Calculated properties

| compound | symmetry | case | functional | result |
|---|---|---|---|---|
| TiWN | Cm | - | r²SCAN | a-axis length 5.123 Å; length of lattice vector b 8.887 Å; lattice parameter c 4.777 Å; theoretical density 11.26 g cm⁻³; average nearest-neighbour interatomic distance 2.077 Å; ∠(a, c) of the conventional cell 90.24 degrees |
| BaPbZr2O6 | Cm | -1.5% biaxial strain in the (100) plane | PBEsol | a-axis length 6.024 Å; length of lattice vector b 5.793 Å; lattice parameter c 8.204 Å; theoretical density 7.226 g cm⁻³; average nearest-neighbour interatomic distance 2.148 Å; shortest Zr–neighbor distance in the first coordination shell 2.031 Å |
| Eu3TlAs3 | Pnma | - | PBE+U | a-axis length 13.04 Å; length of lattice vector b 4.473 Å; lattice parameter c 14.26 Å |
| ScZnInO4 | R3m | - | PBE | a-axis length 3.437 Å; lattice parameter c 26.86 Å; theoretical density 5.241 g cm⁻³; average nearest-neighbour interatomic distance 2.055 Å; shortest O–neighbor distance in the first coordination shell 1.985 Å; longest O–neighbour distance in the first coordination sphere 2.260 Å |
| W4MoCAs4 | P3m1 | - | PBEsol | a-axis length 3.182 Å; lattice parameter c 16.71 Å; theoretical density 12.96 g cm⁻³; average nearest-neighbour interatomic distance 2.454 Å |
| ZrSi2O6 | C222 | at 8 GPa | PBEsol | a-axis length 5.089 Å; length of lattice vector b 9.452 Å; lattice parameter c 5.907 Å; theoretical density 2.845 g cm⁻³; average nearest-neighbour interatomic distance 1.635 Å; shortest Zr–neighbor distance in the first coordination shell 1.924 Å |
| MgGa2GeN4 | I-4 | - | PBEsol | a-axis length 4.504 Å; lattice parameter c 9.098 Å; theoretical density 5.261 g cm⁻³; average nearest-neighbour interatomic distance 1.919 Å; shortest Ge–neighbor distance in the first coordination shell 1.880 Å; longest Ge–neighbour distance in the first coordination sphere 1.880 Å |
| CoCu5Sn6 | P-3m1 | +2% uniaxial strain along [1-100] | PBE | a-axis length 4.185 Å; lattice parameter c 15.29 Å; theoretical density 7.928 g cm⁻³; average nearest-neighbour interatomic distance 2.614 Å; shortest Co–neighbor distance in the first coordination shell 2.509 Å; longest Co–neighbour distance in the first coordination sphere 2.666 Å |
| HfTi2VO8 | Pmmm | -1% uniaxial strain along [001] | PBE | a-axis length 3.050 Å; length of lattice vector b 6.578 Å; lattice parameter c 6.568 Å; theoretical density 5.711 g cm⁻³; average nearest-neighbour interatomic distance 1.968 Å; shortest O–neighbor distance in the first coordination shell 1.918 Å |
| PtPdNi2Si4 | Pm | - | PBE | a-axis length 5.418 Å; length of lattice vector b 3.462 Å; lattice parameter c 5.884 Å; theoretical density 7.992 g cm⁻³; average nearest-neighbour interatomic distance 2.362 Å; ∠(a, c) of the conventional cell 90.05 degrees |
| GaAlN2 | Cm | +1% uniaxial strain along [010] | PBEsol | a-axis length 16.29 Å; length of lattice vector b 3.178 Å; lattice parameter c 5.085 Å; theoretical density 4.721 g cm⁻³; average nearest-neighbour interatomic distance 1.907 Å; shortest Ga–neighbor distance in the first coordination shell 1.939 Å |
| HfZr5N6 | C2/m | +1% uniaxial strain along [010] | PBEsol | a-axis length 5.552 Å; length of lattice vector b 9.741 Å; lattice parameter c 5.552 Å; theoretical density 8.440 g cm⁻³; average nearest-neighbour interatomic distance 2.252 Å; shortest Zr–neighbor distance in the first coordination shell 2.268 Å |